Calculated properties

In8N7Sb in P-4m2, No. 115 by GFN1-xTB (tight binding) -> compression modulus 70 GPa
Ba2MgCdAs4 in I-4m2, No. 119 by DFT-HSE06 (remark: doubtful: it includes the strain energy of another functional's geometry) -> ΔHf -0.84 eV atom⁻¹
Na2ScSbTe4 in P2/m, No. 10 by DFT (LDA) (remark: doubtful: it includes the strain energy of another functional's geometry) -> ΔHf -0.81 eV atom⁻¹
Rb2KHg3Sb2 in R-3m, No. 166 by MACE-MPA-0 (machine-learned potential) (remark: doubtful: it relaxed to a cell whose proportions differ from the given one's by over 8%) -> volume per atom 41.7 Å3/atom